* karrooite (magnesium dititanate) (space group Cmcm, orthorhombic), Ru_{Ti}, site fraction 1/12: r2SCAN+D3(BJ) total spin moment m_s of the cell 2 μ_B, largest on-site spin moment 1.204 μ_B
* rhombohedral CsLi2BiBr6 (cesium lithium bismuth bromide) (space group R-3, rhombohedral), Ge_{Bi}, site fraction 1/4: DFT-r2SCAN total spin moment m_s of the cell 1 μ_B, largest on-site spin moment 0.244 μ_B
* stannite ZnCu2SiTe4, Se_{Cu}, site fraction 1/10: r2SCAN+rVV10 (remark: doubtful) total spin moment m_s of the cell 0.254 μ_B, largest on-site spin moment 0.048 μ_B
* trigonal LN, Ca_{Nb}, site fraction 1/8: vdW-DF-C09 total spin moment m_s of the cell 3 μ_B, largest on-site spin moment 0.682 μ_B